Computed values

* AlN in No. 186, ordered alloy formed by replacing 1 out of every 8 N atoms with C, wurtzite structure, neutral Al8N7C cell of symmetry Cm, in tension along [0001], other stresses relaxed: RPBE (remark: not checked against measurements; the functionals may not fail in the same way; the cell distorts with no load, and only one orientation of that was followed; earlier instabilities weren't tested) tensile σ_ideal (first true-stress peak) 33.7 GPa, nominal tensile strain at the stress maximum 14.2 %, change in ideal tensile strength relative to the pure host -5.0 %
* Si in No. 227, ordered alloy formed by replacing 1 out of every 2 Si atoms with Ge, charge-neutral SiGe cell with F-43m symmetry, under [111] uniaxial tensile stress, remaining stresses zero: RPBE (remark: not checked against measurements; earlier instabilities weren't tested) tensile σ_ideal (first true-stress peak) 14.4 GPa, nominal tensile strain at the stress maximum 17.5 %, change in ideal tensile strength relative to the pure host -21.4 %
* GaN in No. 186, ordered alloy formed by replacing 1 out of every 8 Ga atoms with Fe, wurtzite-type, uncharged Ga7FeN8 cell in space group P3m1, [0001] tensile loading with all other stresses relaxed to zero: PBEsol (remark: not checked against measurements; earlier instabilities weren't tested) tensile σ_ideal (first true-stress peak) 33.4 GPa, nominal tensile strain at the stress maximum 15 %, change in ideal tensile strength relative to the pure host -0.4 %
* interstitial B at the Σ3 (111)[1-10] symmetric tilt grain boundary in bcc Mo, one B atom per 0.17 nm² of boundary, pulled along its normal at 0 K with the lateral lattice held, 30-site bicrystal 4.5 Å across at its narrowest with boundaries 14 Å apart: PBEsol (remark: not checked against measurements; usually a few % past an instability) ideal tensile strength (maximum normal stress) 35.2 GPa